Calculated properties

Task: estimate the GGA-PBE result for LaScO3 in P3m1.
Answer: hole mass (harmonic mean over directions) 1.929 m_e